First-principles data

Calculations on a surface Hf atom (bonded to 6 O, and to Cl of the adsorbate; 1.6 Å below the adsorbate-free surface's top heavy atom) beside intact adsorbed HfCp2Cl2 on hydroxylated monoclinic HfO2(-111), with 2.3 terminal OH and 2.3 bridging OH per nm² (coverage 0.76 per nm²) with HSE06 ΔSCF on r2SCAN+rVV10 geometries (remark: its lab check passed, but had no case like this; its calibration, in a metal, may not carry over; less sure for a transition metal in a compound) yield a core-level Hf 4f7/2 binding energy (from the vacuum level of the adsorbate-free surface, calibrated to one measured line) of 21.47 eV.